{"formula": "beta-Ga2O3", "sg": "C2/m", "case": "Te on O's site, charge 0, on the O site with 3 Ga at 1.84 to 1.94 Å, atom: Ga with 3 O at 1.82 to 1.85 Å and 1 Te at 2.43 Å, 2.4 Å from the defect", "xc": "PBEsol ΔSCF on r2SCAN geometries", "remark": "such values missed their lab check, which had only other elements", "Ga 2p binding energy shift with respect to the corresponding site in the pristine bulk [eV]": 0.13, "ΔE_B(Ga 2p) relative to the perfect-crystal Ga site average [eV]": 0.19}
{"formula": "amorphous InGaZnO4 of low density (5.53 g/cm³)", "case": "Ga atom (with a share of the trapped electrons; neighbours O at 1.84, 1.85 and 1.89 Å; nearest metal Zn at 2.57 Å; 1.68 Å from the defect) at an O vacancy (charge 0; the missing O was bonded to 1 In, 1 Ga and 1 Zn; nearest metals Zn at 1.4 Å, Ga at 1.7 Å, In at 1.9 Å, Zn at 2.8 Å and Zn at 3.4 Å)", "xc": "LAK ΔSCF on r2SCAN geometries", "remark": "not checked against measurements; a learned potential made the glass", "Ga 2p core-level binding energy shift relative to the Ga average in the defect-free film [eV]": -0.54}
{"formula": "amorphous In-Ga-O with In:Ga = 1:2", "case": "Ga atom (neighbours O at 1.81, 1.84, 1.87 and 1.87 Å; nearest metal Ga at 3.10 Å; 3.6 Å from the defect) at an O vacancy (charge +2; the missing O was bonded to 1 In and 2 Ga; nearest metals Ga at 1.8 Å, Ga at 2.2 Å, In at 2.7 Å, Ga at 3.5 Å and Ga at 3.5 Å)", "xc": "r2SCAN ΔSCF", "remark": "not checked against measurements; a learned potential made the glass; includes a lasting rearrangement of the glass; without the cell's charged background, about 0.2 eV higher per unit of positive charge", "Ga 2p core-level binding energy shift relative to the Ga average in the defect-free film [eV]": -0.40}
{"formula": "amorphous In-Ga-Zn-O (In:Ga:Zn = 3:1:2)", "case": "Ga atom (neighbours O at 1.83, 1.92, 1.93, 1.98 and 2.17 Å; nearest metal In at 3.09 Å), defect-free, quenched sample 4", "xc": "LAK ΔSCF on r2SCAN geometries", "remark": "not checked against measurements; a learned potential made the glass", "Ga 2p core-level binding energy shift relative to the Ga average in the defect-free film [eV]": 0.03}
{"formula": "amorphous Ga-Zn-O with Ga:Zn = 1:2", "case": "Ga atom (with a share of the trapped electrons; neighbours O at 1.90, 2.01 and 2.06 Å; nearest metal Zn at 2.57 Å; 1.47 Å from the defect) at an O vacancy (charge 0; the missing O was bonded to 1 Ga and 2 Zn; nearest metals Ga at 1.5 Å, Zn at 1.6 Å, Zn at 2.0 Å, Ga at 3.1 Å and Zn at 3.6 Å)", "xc": "r2SCAN ΔSCF", "remark": "not checked against measurements; a learned potential made the glass", "Ga 2p core-level binding energy shift relative to the Ga average in the defect-free film [eV]": -0.04}
{"formula": "wurtzite GaN", "sg": "P63mc", "case": "interstitial O, charge -2, atom: Ga with 1 O at 1.89 Å and 4 N at 2.02 to 2.05 Å, 1.9 Å from the defect", "xc": "PBEsol ΔSCF on r2SCAN geometries", "remark": "such values missed their lab check, which had only other elements", "Ga 2p XPS chemical shift relative to the defect-free host [eV]": -1.33}
{"formula": "gallium(III) arsenide", "case": "zinc replacing gallium (ZnGa), charge -1, atom: Ga with 4 As at 2.43 to 2.47 Å, 4.0 Å from the defect", "xc": "r2SCAN ΔSCF", "remark": "such values missed their lab check, which had only other elements; one k-point can split like atoms by about 0.3 eV", "Ga 2p XPS chemical shift relative to the defect-free host [eV]": -0.28, "initial-state component of the gallium 2p XPS chemical shift, referenced to the defect-free host [eV]": -0.28, "ΔE_B(Ga 2p) due to final-state effects (vs. the pristine host) [eV]": 0.00}
{"formula": "amorphous In-Ga-Zn-O (In:Ga:Zn = 1:4:1)", "case": "Ga atom (neighbours O at 1.86, 1.90, 1.94 and 2.10 Å; H at 1.67 Å; nearest metal Ga at 2.99 Å; 1.67 Å from the defect) at an O vacancy holding two H (charge +2; as one H on metal and a hydroxyl; the missing O was bonded to 1 In and 2 Ga; nearest metals Ga at 1.6 Å, Ga at 2.0 Å, In at 2.6 Å, Ga at 3.2 Å and Ga at 3.3 Å)", "xc": "LAK ΔSCF on r2SCAN geometries", "remark": "not checked against measurements; a learned potential made the glass; without the cell's charged background, about 0.2 eV higher per unit of positive charge", "Ga 2p core-level binding energy shift relative to the Ga average in the defect-free film [eV]": 0.00}
{"formula": "amorphous In-Ga oxide (In:Ga = 1:5)", "case": "Ga atom (neighbours O at 1.80, 1.83, 1.85 and 1.86 Å; nearest metal Ga at 2.80 Å; 2.16 Å from the defect) at an O vacancy (charge +2; the missing O was bonded to 4 Ga; nearest metals Ga at 2.2 Å, Ga at 2.2 Å, Ga at 2.5 Å, Ga at 2.7 Å and Ga at 3.5 Å)", "xc": "HSE06 ΔSCF on r2SCAN geometries", "remark": "not checked against measurements; a learned potential made the glass; without the cell's charged background, about 0.2 eV higher per unit of positive charge", "Ga 2p core-level binding energy shift relative to the Ga average in the defect-free film [eV]": 0.08}
{"formula": "amorphous In-Ga-Zn-O (In:Ga:Zn = 4:2:3)", "case": "Ga atom (neighbours O at 1.81, 1.83 and 1.85 Å; H at 1.64 Å; nearest metal Ga at 2.99 Å; 1.63 Å from the defect) at an O vacancy holding one H (charge +1; as H on metal; the missing O was bonded to 2 In and 1 Ga; nearest metals Ga at 1.6 Å, In at 2.1 Å, In at 2.9 Å, In at 3.1 Å and Ga at 3.2 Å)", "xc": "HSE06 ΔSCF on r2SCAN geometries", "remark": "not checked against measurements; a learned potential made the glass; without the cell's charged background, about 0.2 eV higher per unit of positive charge", "Ga 2p core-level binding energy shift relative to the Ga average in the defect-free film [eV]": 0.19}
{"formula": "amorphous In-Ga-Zn-O (In:Ga:Zn = 2:1:1)", "case": "Ga atom (neighbours O at 1.82, 1.85 and 1.92 Å; H at 1.61 Å; nearest metal Zn at 2.79 Å; 1.61 Å from the defect) at an O vacancy holding one H (charge +1; as H on metal; the missing O was bonded to 1 Ga and 2 Zn; nearest metals Ga at 1.9 Å, Zn at 2.0 Å, Zn at 2.8 Å, Zn at 3.0 Å and Zn at 3.3 Å)", "xc": "HSE06 ΔSCF on r2SCAN geometries", "remark": "not checked against measurements; a learned potential made the glass; without the cell's charged background, about 0.2 eV higher per unit of positive charge", "Ga 2p core-level binding energy shift relative to the Ga average in the defect-free film [eV]": 0.63}
{"formula": "amorphous In-Ga-Zn oxide (In:Ga:Zn = 3:1:1)", "case": "Ga atom (neighbours O at 1.84, 1.86, 1.91, 1.99 and 2.13 Å; nearest metal Ga at 2.95 Å), defect-free, quenched sample 1", "xc": "r2SCAN ΔSCF", "remark": "not checked against measurements; a learned potential made the glass", "Ga 2p core-level binding energy shift relative to the Ga average in the defect-free film [eV]": -0.19}
{"formula": "amorphous In-Ga-O with In:Ga = 3:1", "case": "metal atom (of those within 4 Å) whose 1s level changes most at an O vacancy (charge +2)", "xc": "LAK ΔSCF on r2SCAN geometries", "remark": "not checked against measurements; a learned potential made the glass; without the cell's charged background, about 0.2 eV higher per unit of positive charge; some sites include a lasting rearrangement of the glass", "site-averaged Ga 2p CLS (4 Ga sites, site BE minus mean Ga BE in the defect-free film) [eV]": 0.07, "Ga 2p BE shift vs. the defect-free film's Ga mean (lowest of 4 Ga sites) [eV]": -0.64, "Ga 2p binding energy minus its mean over Ga atoms in the defect-free film, highest of 4 sites where the atom in question is Ga [eV]": 0.39, "site-averaged In 3d CLS (12 In sites, site BE minus mean In BE in the defect-free film) [eV]": 0.27, "In 3d BE shift vs. the defect-free film's In mean (lowest of 12 In sites) [eV]": -0.22, "In 3d binding energy minus its mean over In atoms in the defect-free film, highest of 12 sites where the atom in question is In [eV]": 0.78}
{"formula": "amorphous In-Ga-Zn oxide (In:Ga:Zn = 1:3:2)", "case": "Ga atom (neighbours O at 1.80, 1.82 and 1.85 Å; H at 1.67 Å; nearest metal Ga at 2.83 Å; 1.67 Å from the defect) at an O vacancy holding one H (charge +1; as H on metal; the missing O was bonded to 2 Ga and 1 Zn; nearest metals Ga at 2.0 Å, Ga at 2.0 Å, Zn at 2.9 Å, Ga at 3.2 Å and Ga at 3.3 Å)", "xc": "HSE06 ΔSCF on r2SCAN geometries", "remark": "not checked against measurements; a learned potential made the glass; without the cell's charged background, about 0.2 eV higher per unit of positive charge", "Ga 2p core-level binding energy shift relative to the Ga average in the defect-free film [eV]": 0.69}
{"formula": "SiO₂/GaN stack with interfaces on the polar GaN faces", "case": "Ga atom (bonded to 1 H at 1.74 Å and 4 N at 1.97 to 2.08 Å; bonded to the added H; 1.2 Å into the GaN from the interface at the N face (000-1) of GaN) at interstitial H (charge -1; 2.0 Å into the GaN from the interface at the N face (000-1) of GaN) in a stack", "xc": "HSE06 ΔSCF", "remark": "atoms' shifts narrowly missed their lab check; one small model of the interface", "ΔBE (Ga 2p, same atom, with defect minus without) [eV]": -0.82}
{"formula": "amorphous In-Ga-Zn-O (In:Ga:Zn = 2:2:1)", "case": "Ga atom (with a share of the trapped electrons; neighbours O at 1.87, 1.89 and 1.90 Å; nearest metal In at 2.57 Å; 3.64 Å from the defect) at interstitial H (charge -1; as a hydroxyl; nearest metals Ga at 2.3 Å, In at 2.7 Å, Ga at 2.9 Å, In at 2.9 Å and Ga at 2.9 Å)", "xc": "HSE06 ΔSCF on r2SCAN geometries", "remark": "not checked against measurements; a learned potential made the glass; metals trap two of the electrons, and in HSE06 such forms are almost never as stable as charge +1; without the cell's charged background, about 0.2 eV higher per unit of positive charge", "Ga 2p core-level binding energy shift relative to the Ga average in the defect-free film [eV]": -0.69}
{"formula": "amorphous Ga-Zn-O with Ga:Zn = 2:1", "case": "Ga atom (neighbours O at 1.91, 1.92, 2.11 and 2.17 Å; H at 1.54 Å; nearest metal Ga at 2.83 Å; 1.54 Å from the defect) at an O vacancy holding one H (charge -1; as H on metal; the missing O was bonded to 3 Ga; nearest metals Ga at 1.4 Å, Ga at 1.6 Å, Ga at 2.2 Å, Ga at 3.4 Å and Zn at 3.4 Å)", "xc": "r2SCAN ΔSCF", "remark": "not checked against measurements; a learned potential made the glass; metals trap two of the electrons, and in HSE06 such forms are almost never as stable as charge +1; without the cell's charged background, about 0.2 eV higher per unit of positive charge", "Ga 2p core-level binding energy shift relative to the Ga average in the defect-free film [eV]": 0.01}